DFT results

Ga4 In3 Pt1 Sr2 (P-4m2, no. 115)
functional: optB88-vdW
E_form: -0.43 eV per atom

Mo1 Pd8 V1 (P4/m, no. 83)
functional: BLYP
remark: doubtful: it includes the strain energy of another functional's geometry
E_form: -0.09 eV per atom